Formula  Space group  Theory  ΔE_f [eV per atom]
LaIr2  Fd-3m  HSE06  -0.8